Simulation summary

amorphous In-Zn mixed oxide with a molar In-to-Zn ratio of 1:2, Zn atom (bonded to 4 O at 1.94 to 2.02 Å), pristine structure from quench run 3
functional: HSE06 on r²SCAN geometries
remark: such values missed their lab check; a learned potential made the glass
electric quadrupole interaction constant C_Q(⁶⁷Zn): 16.8 MHz

amorphous Ga-Zn mixed oxide with a molar Ga-to-Zn ratio of 1:5, Zn atom (bonded to 5 O at 1.91 to 2.27 Å), pristine structure from quench run 5
functional: HSE06 on r²SCAN geometries
remark: such values missed their lab check; a learned potential made the glass
electric quadrupole interaction constant C_Q(⁶⁷Zn): -28.9 MHz

amorphous Ga-Zn mixed oxide with a molar Ga-to-Zn ratio of 1:1, Zn atom (bonded to 4 O; 3.33 Å from the defect) at an O vacancy (charge 0; the missing O was bonded to 1 Ga and 2 Zn; nearest metals Ga at 1.5 Å, Zn at 1.8 Å, Zn at 2.1 Å, Ga at 2.8 Å and Ga at 3.3 Å)
functional: r²SCAN
remark: such values missed their lab check; a learned potential made the glass
electric quadrupole interaction constant C_Q(⁶⁷Zn): 21.1 MHz
η_Q: 0.69

amorphous In-Zn oxide (In:Zn = 1:5), Zn atom (bonded to 4 O; to 5 O without the defect; 3.57 Å from the defect) at interstitial H (charge -1; as H on metal; nearest metals Zn at 1.7 Å, Zn at 1.7 Å, Zn at 1.9 Å, Zn at 3.1 Å and Zn at 3.2 Å)
functional: r²SCAN
remark: such values missed their lab check; a learned potential made the glass; usually not the lowest form at this charge
electric quadrupole interaction constant C_Q(⁶⁷Zn): -21.5 MHz
η_Q: 0.68

amorphous Ga-Zn mixed oxide with a molar Ga-to-Zn ratio of 1:2, Zn atom (with a share of the trapped electrons; neighbours O at 1.94, 2.08 and 2.15 Å; nearest metal Zn at 2.46 Å; 4.96 Å from the defect) at interstitial H (charge -1; as a hydroxyl; nearest metals Zn at 2.4 Å, Zn at 2.4 Å, Zn at 2.7 Å, Zn at 2.9 Å and Ga at 3.3 Å)
functional: r²SCAN
remark: such values missed their lab check; a learned potential made the glass; metals trap two of the electrons, and in HSE06 such forms are almost never as stable as charge +1; includes a lasting rearrangement of the glass
electric quadrupole interaction constant C_Q(⁶⁷Zn): -23.5 MHz
η_Q: 0.73

amorphous In-Ga-Zn-O (In:Ga:Zn = 2:1:3), Zn atom (bonded to 4 O; 3.13 Å from the defect) at an O vacancy holding two H (charge +2; as one H on metal and a hydroxyl; the missing O was bonded to 1 Ga and 3 Zn; nearest metals Zn at 1.9 Å, Zn at 2.0 Å, Zn at 2.3 Å, Ga at 3.1 Å and Zn at 3.4 Å)
functional: LAK on r²SCAN geometries
remark: such values missed their lab check; a learned potential made the glass
electric quadrupole interaction constant C_Q(⁶⁷Zn): 15.5 MHz